Simulation summary

Sc2ZrTiAu8 in I4/mmm was studied in AM05, where its magnetization M equals 0.0 μB/atom.